Simulation summary

hybrid DFT (HSE06) run on 4H-SiC (space group P63mc), S on C's site next to vanadium (V, which isn't a vacancy) on Si's site, 4H polytype, charge +2, spin 1/2, on the quasi-cubic site of C and the quasi-cubic site of Si, about Cs symmetry, nucleus: C with 4 Si at 1.86 to 1.89 Å, 4.01 Å from the atom with the most spin, mean of 2 alike finished: principal ¹³C hyperfine coupling constant of smallest magnitude = 5.57 MHz, principal ¹³C hyperfine coupling constant of intermediate magnitude = 5.73 MHz, largest-magnitude principal value of the ¹³C hyperfine tensor = 8.67 MHz, core-polarization contribution to the ¹³C isotropic hyperfine coupling constant = -0.73 MHz
hybrid DFT (HSE06) run on diamond (carbon), substitutional Ti (Ti_C), charge +1, spin 1/2, about C1 symmetry, nucleus: C with 4 C at 1.48 to 1.57 Å, 2.68 Å from the atom with the most spin finished: principal ¹³C hyperfine coupling constant of smallest magnitude = 7.34 MHz, principal ¹³C hyperfine coupling constant of intermediate magnitude = 7.58 MHz, largest-magnitude principal value of the ¹³C hyperfine tensor = 9.46 MHz, core-polarization contribution to the ¹³C isotropic hyperfine coupling constant = -0.22 MHz